Calculated properties

| Crystal | Symmetry | Theory | Result |
|---|---|---|---|
| ReSb2Sc6 | P-62m | PBE | lowest plasma frequency of any direction 1.54 eV; highest plasma frequency of any direction 1.83 eV; root-mean-square Fermi velocity 2.19 10⁵ m/s; resistivity times mean free path 43.3 10⁻¹⁶ Ω m²; resistivity times mean free path, along the best axis 33.9 10⁻¹⁶ Ω m²; resistivity times mean free path, along the worst axis 50.2 10⁻¹⁶ Ω m² |
| TiNb10Cu | P4mm | anisotropic Eliashberg theory in PBEsol | superconducting temperature by anisotropic Eliashberg theory 13.6 K |
| HgCdP4 | Pc | r2SCAN+rVV10 | density 5.28 g/cm³; energy above competing phases 26 meV/atom; cohesive energy 2.80 eV/atom |
| BrCuIn2Se3 | P1 | r2SCAN+rVV10 | energy of formation -0.6 eV per atom |